Computed values

At the DFT (LDA) level, Zn₃MgO₄ (space group P3m1) ((0001)-plane biaxial strain: -1%) shows a mean atomic volume of 11 Å^3/atom.